First-principles data

r2SCAN+U predicts that K2CoF4 (space group C2/m) has a principal component of the electric field gradient at the potassium site of -0.92 ×10²¹ V/m², an asymmetry parameter of the electric field gradient at K of 0.04, an unsigned quadrupole coupling constant (QCC) of K of 1.34 MHz, a highest nuclear quadrupole resonance frequency of potassium of 0.668 MHz, a principal component of the electric field gradient at the cobalt site of 9.75 ×10²¹ V/m² and an asymmetry parameter of the electric field gradient at Co of 0.40.
r2SCAN meta-GGA gives Ta4VRu3 (space group P4/mmm) a principal component of the electric field gradient at the tantalum site of 1.41 ×10²¹ V/m², an asymmetry parameter of the electric field gradient at Ta of 0.73, an unsigned quadrupole coupling constant (QCC) of Ta of 108 MHz, a highest nuclear quadrupole resonance frequency of tantalum of 21.9 MHz, a principal component of the electric field gradient at the vanadium site of -0.32 ×10²¹ V/m² and an asymmetry parameter of the electric field gradient at V of 0.00.
r2SCAN+rVV10 gives RbInAl₂Br₈ (space group R3̄) a principal component of the electric field gradient at the rubidium site of -1.99 ×10²¹ V/m², an asymmetry parameter of the electric field gradient at Rb of 0.00, an unsigned quadrupole coupling constant (QCC) of Rb of 6.43 MHz, a highest nuclear quadrupole resonance frequency of rubidium of 3.21 MHz, a principal component of the electric field gradient at the indium site of 0.131 ×10²¹ V/m² and an asymmetry parameter of the electric field gradient at In of 0.00.
r2SCAN+rVV10 predicts that C₁₀H₁₀FNO₃S (space group P1̄) has a principal component of the electric field gradient at the nitrogen site of -6.62 ×10²¹ V/m², an asymmetry parameter of the electric field gradient at N of 0.46, an unsigned quadrupole coupling constant (QCC) of N of 3.27 MHz, a highest nuclear quadrupole resonance frequency of nitrogen of 2.83 MHz, a principal component of the electric field gradient at the sulfur site of -20.3 ×10²¹ V/m² and an asymmetry parameter of the electric field gradient at S of 0.36.